Simulation summary

tetragonal PrNi2Ge2 (I4/mmm) by r2SCAN meta-GGA -> mean Bader effective charge QB of Pr 1.58 e, mean Bader effective charge QB of Ni -0.32 e, mean Bader effective charge QB of Ge -0.46 e